Task: estimate the PET-MAD-S 1.6+D3(BJ) (machine-learned potential) result for monoclinic ThCdK2TeS3 (Pm).
Answer: formation energy -1.63 eV/atom